Pb₂SSe (P4/mmm) by LDA (remark: without LO-TO splitting) => highest phonon wavenumber at q = 0 (without LO–TO splitting) 101 1/cm
SiGe₇ (Pmm2), -0.5% biaxial strain parallel to (001) by MACE-MPA-0 (machine-learned potential) => V/N 23.0 A^3/atom